zincblende GaAs, Si–Si complex (Si_As–Si_As), charge 0, atom: Ga with 2 Si at 2.43 to 2.45 Å and 2 As at 2.45 Å, 2.4 Å from the defect
functional: DFT (r2SCAN)
remark: the ground state's spin is unsure
net Bader charge on Ga in the ground state: 0.37 e

Ga adatom on freestanding 1H-MoS2 (monolayer) with one Mo atom substituted by Re, in its adsorbed configuration
functional: r2SCAN+rVV10
QTAIM charge of Ga: 0.67 e
m_Hirshfeld(Ga): 0.00 Bohr magnetons
total magnetic moment: 0.0 Bohr magnetons
r_min(Ga–S): 2.61 angstrom

clean (010) surface of β-Ga2O3, surface Ga atom (bonded to 3 O, and to Zn of the adsorbate; 0.1 Å below the adsorbate-free surface's top heavy atom) beside reacted ZnEt2 (split into C2H5Zn (on Ga and O) and C2H5 (on Ga)), areal coverage of 0.73 per square nanometer
functional: r2SCAN on r2SCAN+rVV10 geometries
remark: the surface is metastable, as it has a lower form; other products may be lower
net Bader charge of the gallium atom in the ground state: 1.75 e
net Bader charge of the core-ionized gallium atom, core-hole charge included: 2.04 e

clean GaN(10-10) surface, surface Ga atom (bonded to 3 N, and to W of the adsorbate; level with the adsorbate-free surface's top heavy atom) beside intact adsorbed W(CO)6, areal coverage of 1.01 per square nanometer
functional: r2SCAN on r2SCAN+rVV10 geometries
remark: at best metastable, as a reacted form is lower
net Bader charge of the gallium atom in the ground state: 1.48 e
net Bader charge of the core-ionized gallium atom, core-hole charge included: 1.60 e

AlTiN2 (I4_1/amd, no. 141), Ga_i migration, ordered alloy
functional: DFT (r2SCAN)
QB(Ga, TS) from Bader charge analysis: 1.13 e
transition-state gallium magnetic moment: 0 Bohr magnetons
relaxation volume at the saddle point: 22.1 Å^3
shortest Ga-N interatomic distance at the saddle point: 1.81 angstrom
shortest Ga-Al interatomic distance at the saddle point: 2.08 angstrom
shortest Ga-Ti interatomic distance at the saddle point: 2.23 angstrom

Al(111) (clean surface), Ga atom (in C2H6Ga; bonded to 2 C, and to 3 Al of the surface) of the adsorbed product of the step GaMe3 → GaMe2* + Me*, areal coverage of 0.91 per square nanometer
functional: r2SCAN on r2SCAN+rVV10 geometries
remark: the product may have lower forms
net Bader charge of the gallium atom in the ground state: 0.46 e
net Bader charge of the core-ionized gallium atom, core-hole charge included: 0.16 e
increase in the adsorbate's Bader electron population with the core hole (an overestimate of the charge transfer): 1.23

an extra Ga atom in amorphous SiO2 of low density, charge +1, mean over cells' lowest sites
functional: DFT (r2SCAN)
remark: the glass is a bond-switching model
QTAIM charge of Ga: 0.89 e
total magnetic moment: 0.0 Bohr magnetons

zincblende GaP (F-43m, no. 216), Te–vacancy complex (Te_P–V_P), net charge +2 e
functional: DFT (r2SCAN)
Ga Bader charge (one atom, 1.5 Å from the defect center): 0.43 e
⟨q_Bader⟩ over 2 P atoms at 3.3 Å from the defect centre: -0.80 e
⟨q_Bader⟩ over 4 Ga atoms at 3.3 Å from the defect centre: 0.74 e
⟨q_Bader⟩ over 2 P atoms at 3.4 Å from the defect centre: -0.78 e
Ga Bader charge (one atom, 3.7 Å from the defect center): 0.59 e
Ga Bader charge (one atom, 4.4 Å from the defect center): 0.76 e

HfC (Fm-3m, no. 225), Ga diffusion by exchange with a vacancy, replacing carbon, with a carbon-site vacancy as its partner
functional: DFT (r2SCAN)
QB(Ga, TS) from Bader charge analysis: -0.68 e
transition-state gallium magnetic moment: 0 Bohr magnetons
relaxation volume at the saddle point: 18.7 Å^3
shortest Ga-C interatomic distance at the saddle point: 2.00 angstrom
shortest Ga-Hf interatomic distance at the saddle point: 2.50 angstrom